{"formula": "gaseous IrI4", "xc": "PBE0-D3(BJ)", "dipole moment [D]": 0.25, "HOMO energy [eV]": -6.83, "theoretical HOMO-LUMO gap [eV]": 2.25, "zero-point energy [kJ/mol]": 6.2, "standard entropy at 298 K [J/(mol K)]": 451, "harmonic wavenumber of the strongest infrared band [cm-1]": 223}
{"formula": "gaseous RuO2(SiH3O)(OH)", "xc": "ωB97X-D3(BJ)", "dipole moment [D]": 1.84}
{"formula": "gaseous Si(CH3)3(N(CH3)2)", "xc": "PBE0-D3(BJ)", "dipole moment [D]": 0.19, "HOMO energy [eV]": -6.03, "theoretical HOMO-LUMO gap [eV]": 5.78, "zero-point energy [kJ/mol]": 507.0, "standard entropy at 298 K [J/(mol K)]": 431}
{"formula": "gaseous MoCl4I", "xc": "ωB97X-D3(BJ)", "dipole moment [D]": 0.55}
{"formula": "gaseous Y(dmamp)3", "case": "dmamp: 1-dimethylamino-2-methyl-2-propoxo", "xc": "PBE0-D3(BJ)", "dipole moment [D]": 2.57, "HOMO energy [eV]": -6.29, "theoretical HOMO-LUMO gap [eV]": 5.97, "zero-point energy [kJ/mol]": 1573.9, "standard entropy at 298 K [J/(mol K)]": 814, "harmonic wavenumber of the strongest infrared band [cm-1]": 1240}
{"formula": "gaseous LuCl3", "xc": "PBE0-D3(BJ)", "dipole moment [D]": 0.01, "HOMO energy [eV]": -9.13, "theoretical HOMO-LUMO gap [eV]": 6.25, "zero-point energy [kJ/mol]": 7.4, "standard entropy at 298 K [J/(mol K)]": 346, "harmonic wavenumber of the strongest infrared band [cm-1]": 356}
{"formula": "Br + In system (two neutral atoms in free space)", "case": "lowest electronic state found, positive if the In end is positive", "xc": "scalar-relativistic r2SCAN", "dipole moment (0.7 Å apart) [D]": -3.74, "dipole moment (0.8 Å apart) [D]": -2.48, "dipole moment (0.9 Å apart) [D]": -1.89, "dipole moment (1 Å apart) [D]": -1.83, "dipole moment (1.1 Å apart) [D]": -1.94, "dipole moment (1.2 Å apart) [D]": -2.09}
{"formula": "gaseous Zr(iBu)4", "xc": "PBE0-D3(BJ)", "dipole moment [D]": 0.28, "HOMO energy [eV]": -6.71, "theoretical HOMO-LUMO gap [eV]": 5.91, "zero-point energy [kJ/mol]": 1256.1, "standard entropy at 298 K [J/(mol K)]": 726, "harmonic wavenumber of the strongest infrared band [cm-1]": 3113}
{"formula": "gaseous SiCl2", "xc": "PBE0-D3(BJ)", "dipole moment [D]": 0.90, "HOMO energy [eV]": -7.79, "theoretical HOMO-LUMO gap [eV]": 4.89, "zero-point energy [kJ/mol]": 7.3, "standard entropy at 298 K [J/(mol K)]": 282, "harmonic wavenumber of the strongest infrared band [cm-1]": 512}
{"formula": "an isolated pair of neutral Be and Ar atoms", "case": "lowest electronic state found, positive if the Ar end is positive", "xc": "scalar-relativistic r2SCAN", "dipole moment (2.2 Å apart) [D]": 3.20, "dipole moment (2.4 Å apart) [D]": 2.33, "dipole moment (2.6 Å apart) [D]": 1.64, "dipole moment (2.8 Å apart) [D]": 1.12, "dipole moment (3 Å apart) [D]": 0.75, "dipole moment (3.25 Å apart) [D]": 0.44}
{"formula": "gaseous SiI(OMe)", "case": "name: iodo(methoxo)silicon", "xc": "ωB97M-V without VV10//ωB97X-D3(BJ)", "dipole moment [D]": 2.04}
{"formula": "gaseous Hf(OSi(OH)(OSiH3)2)(MeCp)(CH3)2", "xc": "ωB97X-D3(BJ)", "dipole moment [D]": 1.81}
{"formula": "gaseous CdI", "xc": "PBE0-D3(BJ)", "dipole moment [D]": 3.02, "HOMO energy [eV]": -6.23, "theoretical HOMO-LUMO gap [eV]": 2.50, "zero-point energy [kJ/mol]": 1.0, "standard entropy at 298 K [J/(mol K)]": 273, "harmonic wavenumber of the strongest infrared band [cm-1]": 172}
{"formula": "an isolated pair of neutral P and Au atoms", "case": "lowest electronic state found, positive if the Au end is positive", "xc": "scalar-relativistic r2SCAN", "dipole moment (2 Å apart) [D]": 1.51}
{"formula": "Te + Xe system (two neutral atoms in free space)", "case": "lowest electronic state found, positive if the Xe end is positive", "xc": "scalar-relativistic r2SCAN", "dipole moment (0.8 Å apart) [D]": -0.70, "dipole moment (0.9 Å apart) [D]": 0.38, "dipole moment (1 Å apart) [D]": 0.98, "dipole moment (1.1 Å apart) [D]": 1.66, "dipole moment (1.2 Å apart) [D]": 2.14, "dipole moment (1.3 Å apart) [D]": 2.42}
{"formula": "Tc + Hf system (two neutral atoms in free space)", "case": "lowest electronic state found, positive if the Hf end is positive", "xc": "scalar-relativistic r2SCAN", "dipole moment (0.8 Å apart) [D]": 0.81, "dipole moment (0.9 Å apart) [D]": 1.18, "dipole moment (1 Å apart) [D]": 1.49, "dipole moment (1.1 Å apart) [D]": 1.58, "dipole moment (1.2 Å apart) [D]": 1.33, "dipole moment (1.3 Å apart) [D]": 0.82}
{"formula": "gaseous acac", "case": "name: the neutral radical of the acetylacetonato ligand", "xc": "ωB97M-V without VV10//ωB97X-D3(BJ)", "dipole moment [D]": 2.44}
{"formula": "F + Fe system (two neutral atoms in free space)", "case": "lowest electronic state found, positive if the Fe end is positive", "xc": "scalar-relativistic r2SCAN", "dipole moment (0.4 Å apart) [D]": 1.42, "dipole moment (0.45 Å apart) [D]": 0.73, "dipole moment (0.5 Å apart) [D]": 0.19, "dipole moment (0.6 Å apart) [D]": -0.80, "dipole moment (0.7 Å apart) [D]": -1.58, "dipole moment (0.8 Å apart) [D]": -2.07}
{"formula": "Mg + Sc system (two neutral atoms in free space)", "case": "lowest electronic state found, positive if the Sc end is positive", "xc": "scalar-relativistic r2SCAN", "dipole moment (1.6 Å apart) [D]": 2.05, "dipole moment (1.8 Å apart) [D]": 1.42, "dipole moment (2 Å apart) [D]": 0.80, "dipole moment (2.2 Å apart) [D]": 0.74, "dipole moment (2.4 Å apart) [D]": 0.94, "dipole moment (2.6 Å apart) [D]": 1.13}
{"formula": "gaseous IrCl2(NH2)", "case": "name: amidodichloroiridium", "xc": "ωB97M-V without VV10//ωB97X-D3(BJ)", "dipole moment [D]": 3.97}
{"formula": "gaseous SiCl2(CH2CH2CH3)(OSiF(OSiH3)2)", "xc": "ωB97X-D3(BJ)", "dipole moment [D]": 2.10}
{"formula": "gaseous YCp2(NEt2)", "xc": "PBE0-D3(BJ)", "dipole moment [D]": 0.55, "HOMO energy [eV]": -5.06, "theoretical HOMO-LUMO gap [eV]": 4.08, "zero-point energy [kJ/mol]": 798.1, "standard entropy at 298 K [J/(mol K)]": 569, "harmonic wavenumber of the strongest infrared band [cm-1]": 793}
{"formula": "gaseous VO2Cl", "case": "name: chlorodioxovanadium", "xc": "ωB97M-V without VV10//ωB97X-D3(BJ)", "dipole moment [D]": 2.17}
{"formula": "Be + Zn system (two neutral atoms in free space)", "case": "lowest electronic state found, positive if the Zn end is positive", "xc": "scalar-relativistic r2SCAN", "dipole moment (0.1 Å apart) [D]": -1.25, "dipole moment (0.125 Å apart) [D]": -1.03, "dipole moment (0.15 Å apart) [D]": -0.91, "dipole moment (0.2 Å apart) [D]": -1.00, "dipole moment (0.25 Å apart) [D]": -1.30, "dipole moment (0.3 Å apart) [D]": -1.62}